Formula  Symmetry  Case  Method  Theoretical occupied-unoccupied gap [eV]
In3Al4As4Sb3  Cm  -  TM  0.000
In5Al2N2P5  Imm2  neutral P vacancy (site 5 of 5), 28-atom supercell  r2SCAN meta-GGA  0.000